TlLu(SO4)2 (space group C2/m)
functional: r2SCAN+rVV10
magnetic moment per atom: 0.00 Bohr magnetons per atom

AuNbO2Br4 (space group P4_2/mmc)
functional: r2SCAN+rVV10
magnetic moment per atom: 0.02 Bohr magnetons per atom

Sc2Zr2N2S3 (space group R-3m)
functional: DFT (r2SCAN)
magnetic moment per atom: 0.00 Bohr magnetons per atom

Li2BaCdAs2 (space group P2_1/c)
functional: r2SCAN+rVV10
magnetic moment per atom: 0.00 Bohr magnetons per atom

scandium oxybromide (space group Pmmn)
functional: r2SCAN+D4
magnetic moment per atom: 0.00 Bohr magnetons per atom

Na3Lu2(PO4)3 (space group C2/c)
functional: DFT (r2SCAN)
magnetic moment per atom: 0.00 Bohr magnetons per atom

YSn4Sb5 (space group R-3m)
functional: DFT (r2SCAN)
magnetic moment per atom: 0.00 Bohr magnetons per atom

HgIn2S4 (space group I-4)
functional: hybrid DFT (HSE06)
magnetic moment per atom: 0.00 Bohr magnetons per atom

sodium hydride (space group F-43m)
functional: r2SCAN+rVV10
magnetic moment per atom: 0.00 Bohr magnetons per atom

Rb2OTe (space group P321)
functional: DFT (r2SCAN)
magnetic moment per atom: 0.00 Bohr magnetons per atom

Cs2Hg3S4 (space group Ibam)
functional: r2SCAN+rVV10
magnetic moment per atom: 0.00 Bohr magnetons per atom

Li2BeSi (space group R-3m)
functional: DFT (PBEsol)
magnetic moment per atom: 0.00 Bohr magnetons per atom

Na2BaSnS4 (space group I-42m)
functional: vdW-DF-cx
magnetic moment per atom: 0.00 Bohr magnetons per atom

KAlHF3 (space group Pmmm)
functional: r2SCAN+rVV10
magnetic moment per atom: 0.00 Bohr magnetons per atom

Tc5ZnGa3Si6 (space group P-1)
functional: DFT (r2SCAN)
magnetic moment per atom: 0.00 Bohr magnetons per atom

sodium metaborate (space group R-3c)
functional: DFT (PBEsol)
magnetic moment per atom: 0.00 Bohr magnetons per atom

Na5H5B6O14 (space group P-1)
functional: DFT (r2SCAN)
magnetic moment per atom: 0.00 Bohr magnetons per atom

SrZnSiSe4 (space group I222)
functional: r2SCAN+rVV10
magnetic moment per atom: 0.00 Bohr magnetons per atom

gamma-silicon nitride (space group Fd-3m)
functional: hybrid DFT (HSE06)
magnetic moment per atom: 0.00 Bohr magnetons per atom

UWB4 (space group Cmmm)
functional: DFT (r2SCAN)
magnetic moment per atom: 0.00 Bohr magnetons per atom

LaAu5 (space group F-43m)
functional: r2SCAN+rVV10
magnetic moment per atom: 0.00 Bohr magnetons per atom

K3Pd4Ag6Au5 (space group P6/mmm)
functional: DFT (r2SCAN)
magnetic moment per atom: 0.00 Bohr magnetons per atom

BPO4 (space group Pa-3)
functional: DFT (r2SCAN)
magnetic moment per atom: 0.00 Bohr magnetons per atom

AlTeBr3Cl4 (space group P2_13)
functional: HSE06+D3
magnetic moment per atom: 0.00 Bohr magnetons per atom